We ran PBEsol ΔSCF on r2SCAN+rVV10 geometries on a surface Hf atom (bonded to 5 O, and to F of the adsorbate; 1.0 Å below the adsorbate-free surface's top heavy atom) beside reacted NF3 (split into NO (with O from the slab, with no bond to the surface) and 3 × F (on Hf)) on pristine (-111) facet of m-HfO2 (θ = 0.76 nm⁻²) (remark: its lab check passed, but had no case like this; its calibration, in a metal, may not carry over; other products may be lower; less sure for a transition metal in a compound) and found that its Hf 4f7/2 XPS binding energy referred to the vacuum level of the surface before adsorption and calibrated to a single measured peak is 21.74 eV. We ran r2SCAN ΔSCF on a vacancy of Ga next to interstitial H in InGaZnO4 [P2/m] (Ga and Zn ordered in rows, charge -2, atom: Zn with 5 O at 1.96 to 2.09 Å, 3.0 Å from the defect) (remark: such values missed their lab check, which had only other elements) and found that its Zn 2p core-level binding energy shift from the defect-free crystal is -1.04 eV, its Zn 2p BE shift due to initial-state effects, relative to the perfect lattice is -1.05 eV and its final-state term of the Zn 2p CLS (referenced to the defect-free bulk) is 0.01 eV. We ran scalar-relativistic Hartree-Fock on the isolated neutral N–Ba diatomic system (lowest state found, referenced to the free atoms) (remark: not checked against measurements) and found that its E_int at R = 1.1 Å is 42.87 eV, its E_int at R = 1.2 Å is 25.88 eV, its E_int at R = 1.3 Å is 15.56 eV, its E_int at R = 1.4 Å is 9.405 eV, its E_int at R = 1.5 Å is 5.747 eV and its E_int at R = 1.6 Å is 3.531 eV. We ran rev-vdW-DF2 on the reaction CH3C(CH3)CHC(CH3)CH3* → Hdmpd* + H* on Ru(10-11) (Hdmpd: 2,4-dimethyl-1,3-pentadiene) (remark: not checked against measurements) and found that its reaction energy E_rxn, non-interacting separate adsorbates is -0.75 eV. When the reaction Mo(cyclo[C(CHCH3)CHCHCHCHCH])(PhEt)* → Mo(PhEt)* + cyclo[C(CHCH3)CHCHCHCHCH]* on Mo(321) (PhEt: ethylbenzene) is calculated with r2SCAN+rVV10//rev-vdW-DF2 (remark: this method puts whole depositions too far uphill; close to its periodic image, so may depend on the cell's size), the reaction energy E_rxn, non-interacting separate adsorbates is -0.71 eV. When the gas-phase reaction MoH2Cp2 + cyclo[OSiH2OSiH2] → MoH(OSiH2OSiH3)Cp2 (second reactant: a molecular model of a siloxane ring of two Si; surface modeled: silica) is calculated with ωB97X-D3(BJ), the Mo···H separation in the product after cleavage of this bond is 4.38 angstrom, the MBO(Mo···H) for the cleaved bond in the product is 0.00, the interatomic distance R(Mo-O) of the newly created bond in the product is 2.07 angstrom, the Mayer bond order of the new Mo-O bond in the product is 0.63, the interatomic distance R(Si-H) of the newly created bond in the product is 1.49 angstrom and the Mayer bond order of the new Si-H bond in the product is 0.94. We ran r2SCAN with HSE06 band edges on calcium incorporated on the gallium sublattice (CaGa) in monoclinic gallium sesquioxide (4i Wyckoff site, 6 O neighbours, mean distance 2.00 Å, most favourable growth conditions, Δμ_Ca = -5.67 eV and Δμ_Ga = -3.57 eV relative to the elemental phases) (remark: not checked against measurements) and found that its E_f(q = +1, E_F = E_VBM) is 3.08 eV, its E_f(q = -1, E_F = E_VBM) is 3.86 eV and its energy of defect formation with the Fermi level at the gap centre is 1.76 eV. We ran r2SCAN+rVV10//rev-vdW-DF2 on the Co(CO)/Co(0001) adsorption system (remark: the same calculation in rev-vdW-DF2 missed its lab check) and found that its formation energy taking Co(s), CH4(g), H2O(g) and H2(g) as the reference states is 2.40 eV. We ran rev-vdW-DF2//r2SCAN+rVV10 on the etch step (*O)2Si(OH)2 + H3PO4(g) → (*O)Si(OH)2(OPO(OH)2) + *OH (H3PO4 breaking the Si-O back bond; once the site has reacted with 1 H2O) on amorphous SiO2 slab terminated with OH at an areal density of 4.1 nm⁻² (scission of the 1.63 Å bond at the Si with starting Si-O bonds of 1.61, 1.63, 1.63 and 1.63 Å, in-plane cell area 1.45 nm²) (remark: not checked against measurements; one patch of a glass that a learned potential made; one site of one small amorphous model; the surface is metastable, as it has a lower form) and found that its adsorption energy ΔE_ads of the unreacted species (more negative = more strongly bound) is -1.40 eV, its E_rxn (product minus isolated reactants) is -0.92 eV and its relative energy of the product at the best site found (separated reactants as zero) is -1.14 eV. We ran ωB97M-V/SMD//B3LYP-D4 on the aqueous cleavage of the Si-N bond of SiF3-NHSiH3 (a cluster model of silicon nitride) by water (helped by H3PO4) (3 further explicit waters, etchant at 1 mol/L, associative path) (remark: this method missed its lab check) and found that its electronic complexation energy (reactant complex minus separated reactants) is -33.9 kJ mol⁻¹, its E_el(INT1, adduct) − E_el(separated reactants) is -62.0 kJ mol⁻¹, its electronic energy of TS2 (2 H transfers) relative to the separated reactants is -24.6 kJ mol⁻¹, its electronic energy of the second intermediate (adduct) relative to the isolated reactants is -82.9 kJ mol⁻¹, its electronic energy of TS3 (Si–O bond formation) relative to separated reactants is -71.1 kJ mol⁻¹ and its relative electronic energy of intermediate 3 (adduct, separated reactants as zero) is -112.5 kJ mol⁻¹. When a Zn atom (bonded to 4 O; 3.47 Å from the defect) at an O vacancy holding one H (charge +1; as H on metal; the missing O was bonded to 1 In, 1 Ga and 2 Zn; nearest metals Zn at 1.9 Å, Ga at 1.9 Å, In at 2.2 Å, Zn at 2.4 Å and In at 3.4 Å) in amorphous 1:1:2 indium-gallium-zinc oxide is calculated with HSE06 on r2SCAN geometries (remark: such values missed their lab check; a learned potential made the glass), the ⁶⁷Zn NMR quadrupolar coupling parameter C_Q is 27.8 MHz. When polar o-ZrO2 with 6.25% of the cations replaced by Ti (stress-free, Zr30Ti2O64 SQS supercell, one configuration) is calculated with HSE06 (remark: not checked against measurements), the mean high-frequency relative permittivity is 4.75. When the gas-phase reaction V(vinyl)4 → V(vinyl)3 + vinyl is calculated with PBE0-D3(BJ) (remark: not checked against measurements), the bond dissociation enthalpy at 298 K is 207.9 kJ mol⁻¹ and the entropy change of the reaction at 298 K and 1 bar is 168 J/(mol K). We ran transition-state theory on RPBE//r2SCAN+rVV10 on the etch step (*Si)3Si• + CF3I(g) → (*Si)3SiI + CF3(g) (the dangling bond taking I from CF3I) on Si(111), with one H on each top Si atom (1.15 nm² cell) (remark: r2SCAN+rVV10 missed its lab check on barriers; a barrierless path may exist; semilocal DFT tends to lower or remove radicals' barriers) and found that its log10 of the reaction rate per free site in s⁻¹ from the gas phase at 1 Torr and 25 °C is -9.3, its log10 of the reaction rate per free site in s⁻¹ from the gas phase at 1 Torr and 250 °C is -4.5 and its log10 of the reaction rate per free site in s⁻¹ from the gas phase at 1 Torr and 600 °C is -1.8. When a regular Si-Si bond near the interface of SiO2 on Si(110) (model 2) (1.8 Å into the Si from interface 2, at a site bonded to 1 O + 3 Si, Fermi level at the VBM of Si) is calculated with HSE06 (remark: one site in one model; not checked against measurements), the formation energy from the neutral site as built, charge 0 is 0.00 eV. We ran HSE06 on r2SCAN geometries on an H atom (of a hydroxyl; nearest O at 1.003 and 1.57 Å; its O has Ga at 1.85 Å (which has 4 O), In at 2.11 Å (6 O)) at interstitial H (charge +1; as a hydroxyl; nearest metals Ga at 2.5 Å, Ga at 2.5 Å, In at 2.6 Å, Ga at 2.9 Å and Ga at 3.3 Å) in amorphous 1:2:1 indium-gallium-zinc oxide (remark: such values missed their lab check, which had only other elements; a learned potential made the glass) and found that its ²H quadrupolar coupling constant (C_Q) is 0.183 MHz and its electric field gradient asymmetry parameter is 0.07. We ran HSE06 on r2SCAN geometries on a Zn atom (bonded to 4 O at 1.94 to 2.03 Å) in amorphous 3:2:1 indium-gallium-zinc oxide (undefected host, quenched structure no. 1) (remark: such values missed their lab check; a learned potential made the glass) and found that its ⁶⁷Zn NMR quadrupolar coupling parameter C_Q is 17.9 MHz. We ran r2SCAN on r2SCAN+rVV10 geometries on a surface Si atom (bonded to Si and 2 Ge, and to O of the adsorbate; level with the adsorbate-free surface's top heavy atom) beside reacted EtCOOH (turned into C3H7O2 (with H from the slab, on Si)) on Si0.5Ge0.5(100)(2×1) surface with one hydrogen atom bonded to each end of every dimer (θ = 0.82 nm⁻²) (remark: one random arrangement of the alloy; other products may be lower) and found that its Bader charge on Si in the ground state is 1.06 e and its q_Bader(Si) with the core hole (hole charge included) is 0.19 e. When an O atom (bonded to 4 In; 3.47 Å from the defect) at interstitial H (charge +1; as a hydroxyl; nearest metals Zn at 2.2 Å, Ga at 2.5 Å, In at 2.6 Å, In at 2.9 Å and In at 2.9 Å) in amorphous 3:1:2 indium-gallium-zinc oxide is calculated with r2SCAN (remark: not checked against measurements; a learned potential made the glass; without the cell's charged background, about 0.2 eV higher per unit of positive charge; with the core hole its sign may differ), the initial-state O 1s core-level shift (CLS) from the mean O binding energy in the defect-free film is -0.21 eV and the initial-state ΔBE(O 1s) vs. the same atom without the defect is -0.05 eV. When the isolated neutral Zn–Cs diatomic system (lowest state found, referenced to the free atoms) is calculated with scalar-relativistic LDA (remark: not checked against measurements), the E_int at R = 3.5 Å is -0.157 eV and the E_int at R = 3.75 Å is -0.190 eV. When the H⁻ + SiH3CH2CH2SiH2⁺ ion-pair channel of gas-phase (CH2SiH3)2 under electron impact (parent molecule: 1,4-disilabutane) is calculated with B2GP-PLYP-D3(BJ)//ωB97X-D3(BJ) (remark: not checked against measurements), the thermodynamic threshold energy at 0 K is 9.53 eV. When an O atom (neighbours Ga at 1.89 Å (which has 3 O), Ga at 1.91 Å (5 O), In at 2.04 Å (6 O); 3.63 Å from the defect) at an O vacancy holding one H (charge 0; as H on metal; the missing O was bonded to 3 Ga; nearest metals Ga at 1.9 Å, Ga at 1.9 Å, Ga at 2.0 Å, Ga at 3.1 Å and Ga at 3.6 Å) in In-Ga-O in the amorphous phase (In:Ga at. ratio 1:5) is calculated with LAK on r2SCAN geometries (remark: not checked against measurements; a learned potential made the glass; this form is never the stable one in HSE06), the ¹⁷O isotropic hyperfine coupling constant is -67.2 MHz, the smallest-magnitude principal component of the oxygen-17 hyperfine interaction is -56.5 MHz, the principal ¹⁷O hyperfine coupling constant of intermediate magnitude is -56.8 MHz and the principal ¹⁷O hyperfine coupling constant of largest magnitude is -88.2 MHz. When the isolated neutral B–Ti diatomic system (lowest state found, referenced to the free atoms) is calculated with scalar-relativistic r2SCAN (remark: not checked against measurements), the E_int at R = 0.35 Å is 724.4 eV, the E_int at R = 0.4 Å is 519.4 eV, the E_int at R = 0.45 Å is 385.3 eV and the E_int at R = 0.5 Å is 292.8 eV. When the reaction Si-N + NH3 → Si-NH2 + H-N of one molecule with one Si-N bond in amorphous SiOCN with 11 at.% H (Si40O40N18C10H14 model) (single representative site, bond length 1.77 Å, nearest neighbors 1 O, 2 N and 1 C for the attacked Si and 3 Si for the leaving N, Si–N–Si angles of 107° and 122° with the breaking bond) is calculated with r2SCAN on r2SCAN+rVV10 geometries (remark: not checked against measurements; the glass is a bond-switching model; other bonds change too), the relative energy ΔE of the reactant complex (free gas + empty glass = 0) is 1.84 eV.